First-principles data

When ordered KTaSe1.5S0.5 (P3m1, #156) is calculated with DD-r2SCANH, the calculated bandgap energy is 1.3 eV.
We ran HSE06 hybrid DFT on beta-Y2NCl3 (-1.2% uniaxial deformation along [010]) and found that its calculated bandgap energy is 3.1 eV.
We ran SOGGA11-X on stannite Cu2CdSiTe4 (I-42m) (-4.5% biaxial strain in the (100) plane) and found that its calculated bandgap energy is 2.8 eV.
We ran r2SCAN meta-GGA on MnNa2F6 (P-31m, #162) (magnetic moments reversed on every other (11-20) plane) and found that its calculated bandgap energy is 3.4 eV.
When CsMgIrCl6 (P312) is calculated with HSE06 hybrid DFT, the calculated bandgap energy is 3.9 eV.
We ran HSE12 on CoCu2Sn4 (C2/m) and found that its calculated bandgap energy is 0.0 eV.
We ran HSE06 hybrid DFT on CoBa2PO6 (Fm-3m, #225) (spin-restricted) (remark: doubtful) and found that its calculated bandgap energy is 1.1 eV.
When InCuAg4 (F-43m, #216) is calculated with HSE06 hybrid DFT, the calculated bandgap energy is 0.0 eV.